Simulation summary

We ran rSCAN on MgBe3Se4 (P-43m) (+1.5% (001) biaxial strain) and found that its volume is 20 Å3/atom.
We ran PET-OMat-S (machine-learned potential) on Fe7Rh3PdNi3 (P4mm) and found that its volume is 12 Å3/atom.